Li2Pb2Se3 [C2/m]
functional: DFT (PBEsol)
softest optical mode frequency at q = 0 (negative if unstable): 47.94 1/cm

Y3NiIn5 [P-62m]
functional: DFT (PBEsol)
softest optical mode frequency at q = 0 (negative if unstable): 81.09 1/cm

InGa5P6 [Pmm2]
functional: PET-OMat-S (machine-learned potential)
softest optical mode frequency at q = 0 (negative if unstable): 59.31 1/cm

Li2CdSiSe2Te2 [Fmm2]
functional: DFT (r2SCAN)
softest optical mode frequency at q = 0 (negative if unstable): 44.13 1/cm

Cu2InAlO4 [P2/m]
functional: DFT (PBEsol)
softest optical mode frequency at q = 0 (negative if unstable): 53.85 1/cm

CdZn5S5Se [P3m1]
functional: DFT (r2SCAN)
softest optical mode frequency at q = 0 (negative if unstable): 34.91 1/cm

Y2PtZn [P4/mmm]
functional: WC
softest optical mode frequency at q = 0 (negative if unstable): 82.66 1/cm

carbon dioxide [P42/mnm], under 1 GPa pressure
functional: r²SCAN+D3(BJ)
softest optical mode frequency at q = 0 (negative if unstable): 118.2 1/cm

C2Cl4N3P [Cmcm], at 6 GPa
functional: r²SCAN+D3(BJ)
softest optical mode frequency at q = 0 (negative if unstable): 43.67 1/cm

Ti3PtO [Pm-3m]
functional: SevenNet-0 (machine-learned potential)
softest optical mode frequency at q = 0 (negative if unstable): -88.22 1/cm

MnZnCd2In3 [C2/m]
functional: MACE-MPA-0 (machine-learned potential)
softest optical mode frequency at q = 0 (negative if unstable): -27.99 1/cm

Pb2TeS [P4/mmm]
functional: DFT (PBEsol)
softest optical mode frequency at q = 0 (negative if unstable): -69.95 1/cm

Ba5Sb2OTe [P4/mmm]
functional: MACE-MPA-0 (machine-learned potential)
softest optical mode frequency at q = 0 (negative if unstable): 30.48 1/cm

Ta2MoCo9 [R3m]
functional: EAM (force field)
softest optical mode frequency at q = 0 (negative if unstable): 81.52 1/cm

BaCr3O4 [Cmmm]
functional: PET-OMat-S (machine-learned potential)
remark: not the ground state
softest optical mode frequency at q = 0 (negative if unstable): 91.63 1/cm

FePd6Ni [P4/mmm]
functional: MACE-MPA-0 (machine-learned potential)
softest optical mode frequency at q = 0 (negative if unstable): 96.52 1/cm

MgCd3SSe3 [P3m1]
functional: DFT (PBEsol)
softest optical mode frequency at q = 0 (negative if unstable): 27.12 1/cm

C4H12Br6O4Ta2 [P-1], under 1.5 GPa pressure
functional: rVV10
softest optical mode frequency at q = 0 (negative if unstable): 32.22 1/cm

Sc8Ru2ZnCd [I4/mmm]
functional: PET-OMat-S (machine-learned potential)
softest optical mode frequency at q = 0 (negative if unstable): 68.91 1/cm

TiNiCu2 [P4/nmm]
functional: MACE-MPA-0 (machine-learned potential)
softest optical mode frequency at q = 0 (negative if unstable): 80.86 1/cm

BaSrSbBr [R3m]
functional: rev-vdW-DF2
softest optical mode frequency at q = 0 (negative if unstable): 60.62 1/cm

CaMg2Ru [Cmcm]
functional: SevenNet-l3i5 (machine-learned potential)
softest optical mode frequency at q = 0 (negative if unstable): 66.05 1/cm

In4Al3N2As5 [R3m]
functional: PET-MAD-S 1.6 (machine-learned potential)
softest optical mode frequency at q = 0 (negative if unstable): -57.39 1/cm

Ta2Nb2CN [P3m1]
functional: PET-OMAD-S (machine-learned potential)
softest optical mode frequency at q = 0 (negative if unstable): 52.46 1/cm